DFT results

PET-OMat-S (machine-learned potential) gives Cd7Sn (space group P4/mmm) a mean atomic volume of 24 Å³/atom.